DFT results

r²SCAN run on Cr₄InMnS₈ (F4̄3m), (111) surface plane, Mn termination above 3 S finished: work function = 6.00 eV
r²SCAN run on AgPtMg₂Ba (I4mm), (001) surface plane, a half-occupied layer of Ag termination above 2 Mg finished: work function = 3.59 eV
r²SCAN run on Fe₂MnGe₂ (Pmma), (001) surface plane, FeGe termination above 2 Mn finished: work function = 4.46 eV
r²SCAN run on Y6NiIn2 (P-62m), (11-20) surface, ending in Y over 2 Y finished: work function = 3.15 eV
r²SCAN run on LaAg2Si2 (I4/mmm), (101) surface, ending in half a plane of La over Ag finished: work function = 2.53 eV
r²SCAN run on InPt₂La (P6₃/mmc), (0001) surface plane, Pt termination above In finished: work function = 4.54 eV
r²SCAN run on Al₈Cu₄Y (I4/mmm), (100) surface plane, Al termination above Al and 4 Cu finished: work function = 4.40 eV
r²SCAN run on AgCu₄U (F4̄3m), (111) surface plane, a half-occupied layer of Ag termination above Cu finished: work function = 3.92 eV
r²SCAN run on NiAs-type CrSb (P63/mmc), (10-11) surface, ending in Sb over Cr finished: work function = 4.75 eV
r²SCAN run on PtScSi (Pnma), (100) surface plane, a half-occupied layer of Sc termination above PtSi finished: work function = 2.65 eV
r²SCAN run on YMg5Rh6 (Cmmm), (001) surface, ending in 3 Rh over YMg2 finished: work function = 4.31 eV
r²SCAN run on Ir₂Nb₅Ti (P4̄m2), (110) surface plane, TiNb termination above 2 Nb finished: work function = 3.88 eV
r²SCAN run on Cr₄Zr₄Si₇ (I4/mmm), (210) surface plane, Si (out of ZrSi) termination above ZrCr₂ finished: work function = 4.03 eV
r²SCAN run on full-Heusler MnPd₂Ge, (111) surface plane, a half-occupied layer of Ge termination above Pd finished: work function = 4.84 eV
r²SCAN run on B2 AuMg (Pm3̄m), (100) surface plane, a half-occupied layer of Au termination above Mg finished: work function = 4.36 eV
r²SCAN run on PtRh₂Ti₃ (Cmmm), (110) surface plane, Ti termination above Rh, Ti and Pt finished: work function = 3.86 eV
r²SCAN run on HfMg₃Sc₄ (P4/mmm), (100) surface plane, a half-occupied layer of Sc termination above Mg₃Hf finished: work function = 3.41 eV
r²SCAN run on Cr₅S₈ (C2/m), (201̄) surface plane, 3 S termination above S finished: work function = 6.57 eV
r²SCAN run on Ru₂B₃ (P6₃/mmc), (0001) surface plane, Ru termination above B and B finished: work function = 4.03 eV
r²SCAN run on CoWP₂ (P6₃/mmc), (0001) surface plane, a half-occupied layer of Co termination above P finished: work function = 4.20 eV
r²SCAN run on Co2RhPt (P4/mmm), (001) surface, ending in RhPt over 2 Co finished: work function = 5.07 eV
r²SCAN run on V2CuAl (P21/m), (10-1) surface, ending in half a plane of Al over V finished: work function = 3.83 eV
r²SCAN run on Rh₃LaSi₂ (P6/mmm), (0001) surface plane, 3 Rh termination above LaSi₂ finished: work function = 4.66 eV
r²SCAN run on SnCu₃O₄ (Cm), (001) surface plane, a half-occupied layer of Cu termination above 2 O finished: work function = 5.32 eV
r²SCAN run on Magnéli phase V₅O₉ (P1̄), (101̄) surface plane, O termination above O, O, O, 2 V and O finished: work function = 5.58 eV
r²SCAN run on RhSr₂ (Fm3̄m), (111) surface plane, Sr termination above Rh finished: work function = 2.39 eV
r²SCAN run on NiLaGe₂ (Cmcm), (010) surface plane, Ge termination above La finished: work function = 4.51 eV
r²SCAN run on MnAsS (Pmn21), (001) surface, ending in S over Mn finished: work function = 5.02 eV
r²SCAN run on FeN (F4̄3m), (331) surface plane, a half-occupied layer of N termination above a half-occupied layer of Fe and N finished: work function = 5.02 eV
r²SCAN run on Ga₄Pd₃IrLa₂ (P4̄m2), (100) surface plane, LaPd₂Ga₂ termination above LaIrPdGa₂ finished: work function = 3.88 eV
r²SCAN run on Al₁₈Mo₂Mg₃ (Fd3̄m), (110) surface plane, Mg₂MoAl₄ termination above 3 Al finished: work function = 4.17 eV
r²SCAN run on ZrNi4In (F-43m), (110) surface, ending in ZrNi2In over 2 Ni finished: work function = 4.07 eV